Calculated properties

PBEsol on HSE06 geometries run on 4H-SiC (space group P63mc), Ti on Si's site next to a vacancy of C, 4H polytype, charge +1, spin 1/2, on the hexagonal site of C and the quasi-cubic site of Si, about Cs symmetry finished: net spin on all the C atoms = 0.23 electrons, net spin on all the Si atoms = 0.40 electrons, net spin on all the Ti atoms = 0.38 electrons